Simulation summary

Formula & Space group & Case & Functional & Remark & Ionization potential (IP) [eV] \\
\hline
Ba1 Cu1 Sc1 Te3 & P2$_{1}$/m, monoclinic & (010) face, thickness t = 8.5 Å & PBEsol & - & 4.62 \\
Cd3 S3 Se1 Zn1 & Cm, monoclinic & (010) face, thickness t = 10.2 Å & HLE16 & - & 7.44 \\
Ca2 Ge1 Si1 Zn2 & P$\bar{6}$m2, hexagonal & (11$\bar{2}$0) face, thickness t = 8.4 Å & r²SCAN+D3(BJ) & - & 3.67 \\
Zn2GaPN4 & I-4 & (100) surface, 6.7 Å film & r²SCAN & doubtful: the cell's symmetry or starting geometry may have kept it from a lower structure & 6.16 \\
Cs2 H6 Na1 Sc1 & Fm$\bar{3}$m, cubic & (110) face, thickness t = 12.5 Å & rSCAN & - & 5.13 \\
sodium monophosphide (NaP) & - & (001)-oriented film, t ≈ 10 Å, outermost Na atoms replaced with Li & HSE06 & - & 3.99 \\
Cd1 Pb2 S1 Se2 & I4mm, tetragonal & (100) face, thickness t = 8.4 Å & r²SCAN+SOC & - & 5.06 \\
H1 I1 Se1 Zr1 & R3m, rhombohedral & 2D sheet, 2 ML & r²SCAN+D3(BJ) & doubtful & 3.13 \\
Cu1 Hg1 O2 & C2/m, monoclinic & (010) face, thickness t = 4.5 Å & HSE06 & - & 5.87 \\
YScN2 & C2/m & (010) surface, 14.9 Å film & HSE03 & - & 3.34 \\
Hg4 S5 Zn1 & I$\bar{4}$m2, tetragonal & (100) face, thickness t = 6.1 Å & HSE12 & - & 6.24 \\
Cr1 F4 Na2 & P2$_{1}$/c, monoclinic & (010) face, thickness t = 4.7 Å & r²SCAN+rVV10 & - & 3.36 \\